Fe5Pt2Pd2Ni [P4mm, tetragonal] / EAM (force field) / C44 92.23 GPa / Poisson's ratio (Hill) 0.371 / longitudinal sound velocity vl (polycrystalline) 4.490 km s⁻¹ / vt (polycrystal) 2.034 km s⁻¹ / θD from the mean sound velocity 292.8 K
NiCu2Al [I-4m2] / r2SCAN / density of electronic states g(E) within roughly 0.2 eV on either side of the Fermi level 0.418 states/eV per atom / mean Fermi speed 6.768 10⁵ m/s